First-principles data

* Sr2MgB2S6 (C2/m, no. 12): HSE06+D3(BJ) calculated energy band gap 2.56 eV